When an open-type step running in the [11-2] direction on the (111) facet with titanium termination of titanium nitride (TiN) (space group Fm-3m) (unreconstructed, one layer high, from the vicinal (375) surface with terraces 7.4 Å wide, second lowest-energy edge termination in PBEsol at midway chemical potentials, whose least coordinated atom is Ti with 2 neighbours, stoichiometric) is calculated with r2SCAN+rVV10 on rescaled PBEsol geometries (remark: this method missed its lab check; run without spin, though a magnetic state lies lower; the unreconstructed terrace may be unstable against steps), the ledge formation energy per edge repeat unit is 705 meV and the formation energy per unit length of step edge is 136.0 meV/Å. When the open [11-2] step on the (111) surface of nickel disilicide (NiSi2) (fluorite structure, unreconstructed, terrace ending in a whole Si-Ni-Si layer, one layer high, from the vicinal (375) surface with terraces 9.5 Å wide, lowest-energy edge termination in PBEsol at midway chemical potentials, whose least coordinated atom is Si with 5 neighbours, with 1 more Si atom per period than the crystal and its terraces would have) is calculated with RPBE on rescaled PBEsol geometries (remark: the same calculation in r2SCAN+rVV10 missed its lab check), the step energy per repeat unit at the midpoint of the pure-element chemical potential limits is 1048 meV, the step formation energy β per unit length (chemical potentials halfway between the elemental limits) is 156.3 meV/Å, the step energy per repeat unit under Ni-rich conditions (Δμ_Ni = 0 relative to elemental Ni) is 1282 meV and the step energy per repeat unit under Si-rich conditions (Δμ_Si = 0 relative to elemental Si) is 814 meV. When the [010]-oriented step edge on the (100) face of cobalt (Co) (space group Fm-3m) (unreconstructed, one layer high, from the vicinal (501) surface with terraces 8.7 Å wide) is calculated with LDA on rescaled PBEsol geometries (remark: the same calculation in r2SCAN+rVV10 missed its lab check), the ledge formation energy per edge repeat unit is 417 meV and the formation energy per unit length of step edge is 121.6 meV/Å. When the open step along [11-2] on the (111) surface of CoSi2 (fluorite structure, unreconstructed, terrace ending in a whole Si-Co-Si layer, one layer high, from the vicinal (597) surface with terraces 13.2 Å wide, lowest-energy edge termination in PBEsol at midway chemical potentials, whose least coordinated atom is Si with 5 neighbours, with 1 more Si atom per period than the crystal and its terraces would have) is calculated with PBEsol (remark: the same calculation in r2SCAN+rVV10 missed its lab check), the step energy per repeat unit at the midpoint of the pure-element chemical potential limits is 1340 meV, the step formation energy β per unit length (chemical potentials halfway between the elemental limits) is 206.0 meV/Å, the step energy per repeat unit under Co-rich conditions (Δμ_Co = 0 relative to elemental Co) is 1778 meV and the step energy per repeat unit under Si-rich conditions (Δμ_Si = 0 relative to elemental Si) is 903 meV. When the [1-11]-oriented step edge on the (110) face of tungsten disilicide (WSi2) (C11b structure, unreconstructed, one layer high, from the vicinal (4 3 -1) surface with terraces 13.7 Å wide, second lowest-energy edge termination in PBEsol at midway chemical potentials, whose least coordinated atom is Si with 5 neighbours, with 1 more Si atom per period than the crystal and its terraces would have) is calculated with r2SCAN+rVV10 on rescaled PBEsol geometries (remark: this method missed its lab check), the step energy per repeat unit at the midpoint of the pure-element chemical potential limits is 582 meV, the step formation energy β per unit length (chemical potentials halfway between the elemental limits) is 129.0 meV/Å, the step energy per repeat unit under W-rich conditions (Δμ_W = 0 relative to elemental W) is 829 meV and the step energy per repeat unit under Si-rich conditions (Δμ_Si = 0 relative to elemental Si) is 335 meV. When the [001]-oriented step edge on the (110) face of iridium (Ir) (space group Fm-3m) (unreconstructed, one layer high, from the vicinal (430) surface with terraces 9.5 Å wide) is calculated with r2SCAN+rVV10 on rescaled PBEsol geometries (remark: this method missed its lab check; not converged with the slab's thickness or the k-mesh), the ledge formation energy per edge repeat unit is 306 meV and the formation energy per unit length of step edge is 79.5 meV/Å.